Calculated properties

Q: What does rev-vdW-DF2//r2SCAN+rVV10 give for the reaction MoCl4* + H2 → MoHCl3* + HCl on TiN(111), with a full layer of O in the places of the next N, and H on one O in three, carrying the product of O-H* + MoCl5 → O-MoCl4* + HCl (slab cell with a surface area of 0.93 nm²) (remark: not checked against measurements; a higher saddle may lie on the way; an unconfirmed saddle; the precursor's own reaction is doubtful)?
A: The ETS − E(separated reactants) is 0.96 eV.

Task: estimate the rev-vdW-DF2 result for SiH3CH3(ads) → CH3(ads) + SiH3(ads) on Mo(110) (remark: this method missed its lab check; it probably has a faster way to split).
Answer: forward activation barrier from the adsorbed reactant 0.50 eV and transition-state energy relative to the gas-phase reactant -1.53 eV

Q: What does HSE06 on r2SCAN geometries give for an O atom (bonded to 2 In and 1 Zn; 3.57 Å from the defect) at an O vacancy holding one H (charge +1; as H on metal; the missing O was bonded to 2 In and 2 Zn; nearest metals Zn at 1.9 Å, In at 2.1 Å, In at 2.3 Å, Zn at 2.9 Å and Zn at 3.5 Å) in a-InZnO (In:Zn = 1:2) (remark: such values missed their lab check; a learned potential made the glass)?
A: The electric quadrupole coupling constant C_Q of the O-17 nucleus is 3.89 MHz.

Q: What does PBEsol + transition-state theory with r2SCAN vibrations give for HfSi in Pnma, no. 62 (no deviation from stoichiometry) (remark: the same calculation in r2SCAN missed its lab check on diffusion in compounds; a lower path may exist)?
A: The activation energy for net-transport (not tracer) diffusion of Si along the a axis at 300 °C is 5.62 eV, the log10 of the mass-transport (non-tracer) diffusion coefficient of Si along the a axis in cm²/s at 100 °C is -75.0, the log10 of the mass-transport (non-tracer) diffusion coefficient of Si along the a axis in cm²/s at 300 °C is -48.5 and the log10 of the mass-transport (non-tracer) diffusion coefficient of Si along the a axis in cm²/s at 400 °C is -41.2.